Simulation summary

Task: estimate the r2SCAN+DMFT at 600 K with a fixed double counting, paramagnetic result for MnVWTe6 (space group No. 156) (double counting: fixed, bands: r2scan, kelvin: 600).
Answer: paramagnet's gap by DMFT 0.0 eV, paramagnet's largest lasting local moment along one axis by DMFT 2.94 μB and largest instantaneous local moment along one axis by DMFT 3.22 μB

Task: estimate the DFT (PBEsol) result for SrScO (space group No. 10).
Answer: volume 25.4 Å³/atom

Task: estimate the r2SCAN+U result for Co2VO5 (space group No. 15).
Answer: largest atomic moment 2.54 μB, magnetisation 0.00 T and lead of parallel spins over the best other order -5 meV per magnetic atom

Task: estimate the r2SCAN+rVV10 result for Th2VMn3 (space group P63/mmc).
Answer: density 9.45 g/cm³, cohesive energy 4.68 eV/atom and states at Fermi level 0.786 per eV per atom